When Sr<sub>2</sub>BiFeO<sub>5</sub> (space group No. 36) is calculated with r²SCAN+U, the first-neighbor distance r(Fe–O) is 1.84 angstrom, the first-neighbor distance r(Bi–O) is 2.08 angstrom and the first-neighbor distance r(Sr–O) is 2.50 angstrom. We ran r²SCAN on SrCaB<sub>2</sub>O<sub>5</sub> (space group No. 61) and found that its heat of formation is -3.1 eV atom⁻¹. When PaPuGe<sub>2</sub>O<sub>8</sub> (space group No. 119) is calculated with r²SCAN, the hole effective mass m<sub>h</sub>* in the (001) plane is 40 m_e and the c-axis hole effective mass is 28 m_e. We ran r²SCAN on Y<sub>3</sub>Pd<sub>2</sub>Ag<sub>2</sub> (space group No. 65) and found that its Y 4d contribution to N(E<sub>F</sub>) in states per eV per Y atom is 0.88, its Pd 4d contribution to N(E<sub>F</sub>) in states per eV per Pd atom is 0.12 and its Ag 4d contribution to N(E<sub>F</sub>) in states per eV per Ag atom is 0.054. When K2S2O8 (P-1) is measured, the formation enthalpy is -458.3 kcal/mol (triclinic). We ran r²SCAN on K2S2O8 (space group P-1) and found that its heat of formation is -1.6 eV atom⁻¹. We ran r²SCAN on V<sub>4</sub>InC<sub>2</sub>P (space group No. 187) and found that its mean V Bader volume is 9.1 Å^3, its mean In Bader volume is 21.9 Å^3, its mean C Bader volume is 11.2 Å^3 and its mean P Bader volume is 16.2 Å^3. When K<sub>3</sub>Cu<sub>2</sub>Br<sub>7</sub> (space group No. 139) is calculated with r²SCAN+U+rVV10, the N(E<sub>F</sub>) is 0.21 per eV per atom. When NiPdAs (space group No. 62) is calculated with r²SCAN, the V<sub>zz</sub> at the Ni nucleus is -2.49 ×10²¹ V/m², the EFG asymmetry parameter η at the Ni site is 0.09, the absolute value of the nuclear quadrupole coupling constant of nickel is 9.76 MHz, the highest zero-field quadrupole resonance frequency of the Ni nuclei is 4.89 MHz, the V<sub>zz</sub> at the As nucleus is -6.81 ×10²¹ V/m² and the EFG asymmetry parameter η at the As site is 0.79. When SrRuAl<sub>4</sub> (space group No. 51) is calculated with r²SCAN, the ε<sub>2</sub>^inter(3 eV) is 14 and the ε<sub>2</sub>^inter(5 eV) is 8.9. When Cu<sub>2</sub>F<sub>5</sub> (space group No. 2) is calculated with r²SCAN, the average Bader charge of Cu is 1.61 e and the average Bader charge of F is -0.65 e. When Rb<sub>2</sub>SmYSe<sub>4</sub> (space group No. 10) is calculated with r²SCAN+rVV10, the average Bader charge of Rb is 0.79 e, the average Bader charge of Sm is 1.89 e, the average Bader charge of Y is 1.98 e and the average Bader charge of Se is -1.36 e. When Ni<sub>5</sub>AsSe<sub>2</sub> (space group No. 139) is calculated with r²SCAN+rVV10, the CIELAB lightness L* is 82, the CIE a* is -2, the CIELAB b* is 15 and the CIELAB chroma C* is 15. We ran r²SCAN on Th6CoTl2 (space group P-62m) and found that its V<sub>zz</sub> at the Co nucleus is 3.53 ×10²¹ V/m², its EFG asymmetry parameter η at the Co site is 0.00, its absolute value of the nuclear quadrupole coupling constant of cobalt is 35.8 MHz, its highest zero-field quadrupole resonance frequency of the Co nuclei is 7.68 MHz, its V<sub>zz</sub> at the Tl nucleus is 31.4 ×10²¹ V/m² and its EFG asymmetry parameter η at the Tl site is 0.00. When Ti2MnPtC (space group P4/mmm) is calculated with r²SCAN, the magnetic moment is 0.0 μB per atom. We ran r²SCAN+rVV10 shifted to the HSE06 gap on C10H8N2O2S2Sn (space group P-1) and found that its absorption threshold for vertical transitions at α = 1 μm⁻¹ is 3.45 eV, its calculated absorption onset relative to the band gap is 0.12 eV, its absorption threshold for vertical transitions at α = 10 μm⁻¹ is 3.72 eV, its α<sub>dir</sub>(589 nm) is 0.00 per μm and its photovoltaic efficiency limit of a 0.5 μm film from direct optical transitions is 1.4 %. When ScTiPd2 (space group Fm-3m) is calculated with r²SCAN, the N(E<sub>F</sub>) is 0.95 per eV per atom.